Crystal; Space group; System; Functional; Remark; Ionization energy [eV]; experiment
β-Ga2O3; C2/m; (100) surface, 12.1 Å film; PBE0@PBE; -; 8.79; -
θ-aluminum(III) oxide (100) surface; C2/m, No. 12; 11.6 Å film; PBE0@PBE; -; 8.71; -
rhombohedral BiSbTe3; R3m, No. 160; freestanding sheet, 3 layers; r²SCAN+rVV10; doubtful; 4.92; -
tetragonal strontium tin nitride SrSnN2 (100) surface; P4/nmm, No. 129; 4.0 Å film; PBE; -; 3.49; -
trigonal Na3ClI2 (11-20) surface; P-3m1, No. 164; 4.4 Å film; HSE06; -; 6.69; -
monoclinic ordered In0.5Ga0.25Al0.25As (010) surface; Cm, No. 8; 10.5 Å film; PBE; -; 4.99; -
boron antimonide; -; freestanding sheet; HSEsol; -; 4.79; -
trigonal Ge3SSeTe (11-20) surface; P3m1, No. 156; 7.9 Å film; r²SCAN; -; 4.87; -
In4AlP4Sb; I-4; (100) surface, 14.0 Å film; PBEsol; -; 4.58; -
tetragonal CsBrF (110) surface; I4/mmm, No. 139; 6.1 Å film; PBEsol; -; 5.59; -
hexagonal HfSTe; P63mc, No. 186; freestanding sheet, 1 layer; PBE; doubtful; 5.13; -
tetragonal hafnium(IV) oxide (100) surface; P42/nmc, No. 137; 10.8 Å film; LDA; -; 6.20; -
hexagonal cadmium monosulfide (11-20) surface; -; 8.4 Å film; PBE; -; 6.12; CdS (P63mc): ionisation energy 7.21 eV
zinc-blende GaN; F-43m; (110) surface, 6.4 Å film; PBE+D3(BJ); -; 5.73; "GaN (P63mc): ionisation energy 7.5 eV (p-type; sum of electron affinity and band gap)"
monoclinic ordered Hf0.5Zr0.5Se2; P21/m, No. 11; freestanding sheet, 1 layer; LDA; -; 5.70; -
tetragonal ordered Ga0.8Al0.2As (100) surface; I-4, No. 82; 18.0 Å film; PBEsol; -; 4.97; -
akimotoite (MgSiO3); R-3; (0001) surface, 18.3 Å film; PBEsol+D3; -; 4.95; -
K2MgMnF6; C2/m; (110) surface, 6.2 Å film; LDA; -; 4.22; -
monoclinic GeSiN2O (100) surface; P21, No. 4; 9.6 Å film; r²SCAN+rVV10; -; 7.04; -
NaCdSb; Pnma; (010) surface, 9.4 Å film; PBEsol; -; 3.76; -
zinc-blende cadmium(II) telluride (110) surface; F-43m, No. 216; 11.6 Å film; revPBE; -; 5.11; ionisation energy 5.79 eV (single crystal, (110) face, 1x1 surface)
Hf3S5Se; Cm; sheet, 2 layers; vdW-DF-cx; doubtful; 6.07; -
trigonal WSSe; P-3m1, No. 164; freestanding sheet, 3 layers; PBE+D3(BJ); doubtful; 5.17; -
InGaAlP3; C2221; (110) surface, 5.3 Å film; HSE06@PBE; -; 4.97; -